Q: What does DFT-PBEsol give for the band of the Si-O stretch of OH bonded to Si (2 modes per cell) at the reacting site before the step O-Ru(C5H5)* + H2O + H2O → O-Ru(OH)* + CpH + H2O (earlier: RuCp2 binds at O-H and loses Cp as CpH) on (101) surface of α-cristobalite SiO2 with 4.9 Q³ silanols/nm² (lateral cell size 1.6 nm²)?
A: The ⟨d⟩ of the stretching bonds is 1.640 angstrom.

Q: What does rev-vdW-DF2 give for the band of the C-C stretch of CH bonded to two C and Pt (mixed with the bend of CH bonded to two C and Pt; the 3rd highest in wavenumber of 3 such; one mode per cell) at the reacting site after the step Pt(MeCp)Me3 → C9H15Pt* + H* (Pt(MeCp)Me3 dissociates at a C-H bond of the ring's methyl) on uncovered (111) face of iridium (lateral cell size 1.0 nm²) (remark: the product may have lower forms)?
A: The ⟨d⟩ of the stretching bonds is 1.469 angstrom.

Task: estimate the r2SCAN+rVV10 result for the band of the Mo-O stretch of O bonded to Mo (one mode per cell) at the reacting site after the step MoO2Cl2 → MoO2Cl* + Cl* on adsorbate-free Ge(100) with tilted dimers in a p(2×2) arrangement (lateral cell size 1.3 nm²) (remark: the product may have lower forms).
Answer: ⟨d⟩ of the stretching bonds 1.680 angstrom and axial component of the bond's Cartesian interatomic force constant 48.0 eV/Å²

Task: estimate the DFT-PBEsol result for the band of the C-H stretch of CH3 bonded to Mo and Si (the higher in wavenumber of 2 such; 2 modes per cell) at the reacting site before the step Cl* + SiMe3* → SiMe3Cl (earlier: SiMe3Cl dissociates at its bond to Cl) on uncovered (110) face of molybdenum (lateral cell size 1.1 nm²).
Answer: ⟨d⟩ of the stretching bonds 1.103 angstrom